[transition-state theory on HSE06-D3(BJ)//r2SCAN+rVV10] bare amorphous HfO2, MoO2Cl2 adsorbed on a full inhibitor layer of aniline (bound by aniline → C6H6N* + H*; 1.7 per nm²), less one molecule per cell,, 1.19 nm² cell, gas at 10 Pa (remark: not checked against measurements; one patch of a glass that a learned potential made; the reference layer relaxed to a lower form; with estimated vibrations): log10 of the equilibrium fractional coverage by the intact molecule, ignoring reactions (400 °C) = 0.0
[transition-state theory on optB88-vdW//r2SCAN+rVV10] bare (0001) face of cobalt, reaction CCTBA → Co2(CO)5(C6H10)* + CO* (CCTBA = dicobalt hexacarbonyl tert-butylacetylene), cell footprint 1.47 nm², gas pressure set to 10 Pa (remark: r2SCAN+rVV10 missed its lab check on sticking probabilities; from a constrained structure, not a true saddle; with estimated vibrations): log10 of the rate constant of the reaction from the adsorbed state in s⁻¹ (250 °C) = 10.3
[transition-state theory on rev-vdW-DF2//r2SCAN+rVV10] amorphous SiO2 with 4.1×10¹⁴ OH/cm², reaction [C7H5O2]* + Ru(tmm)(CO)3 → [C7H5O2]Ru(tmm)(CO)2* + CO (Ru(tmm)(CO)3 = tricarbonyl(trimethylenemethane)ruthenium) at a full inhibitor layer of benzoic acid (bound by PhCOOH + OH* → C7H5O2* + H2O; 3.4 per nm²), less one molecule per cell,, cell footprint 1.45 nm², gas pressure set to 10 Pa (remark: not checked against measurements; an unconfirmed saddle; one patch of a glass that a learned potential made; the slab has a lower form; with estimated vibrations): Arrhenius activation energy of the reaction from the adsorbed state (250 °C) = 1.77 eV, log10 of the rate constant of the reaction from the adsorbed state in s⁻¹ (250 °C) = -3.0, log10 of the reverse rate constant in s⁻¹ (250 °C) = 8.4, log10 of the reaction probability per collision (250 °C) = -14.4
[transition-state theory on rev-vdW-DF2//r2SCAN+rVV10] bare (111) face of copper, reaction C2F3O2* + H2O → CF3COOH + OH* at a full inhibitor layer of CF3COOH (bound by CF3COOH → C2O2F3* + ½ H2; 6.1 per nm²), cell footprint 1.48 nm², gas pressure set to 10 Pa (remark: r2SCAN+rVV10 missed its lab check on layers' densities and losses; includes a rearrangement of the surface): log10 of the net rate per site in s⁻¹, ignoring competing reactions (150 °C) = 0.2, log10 of the net rate per site in s⁻¹, ignoring competing reactions (250 °C) = 0.3, log10 of the net rate per site in s⁻¹, ignoring competing reactions (350 °C) = 0.4, log10 of the net rate per site in s⁻¹, ignoring competing reactions (450 °C) = 0.5